According to WC, LiCaSb (P4/nmm) (+3% biaxial strain in the (001) plane) has an energy difference ΔE with respect to the unstrained lattice of 9.488 meV atom⁻¹ and a half-trace of the in-plane stress tensor (compression negative) of 1.931 GPa.